Calculated properties

bare, distorted (100) surface of cubic TaN, surface Ta atom (bonded to 5 N, and to N of the adsorbate; 0.6 Å below the adsorbate-free surface's top heavy atom) beside reacted N2O (split into N2 (on Ta) and O (on Ta)), coverage 0.65 per nm²; PBEsol ΔSCF on r2SCAN+rVV10 geometries (remark: its lab check passed, but had no case like this; the thin slab distorts; the surface is metastable, as it has a lower form; the slab is probably too thin, so it may be 0.4 eV off; other products may be lower); binding energy offset of the tantalum 4f7/2 photoemission peak from the substrate's own peak: -0.23 eV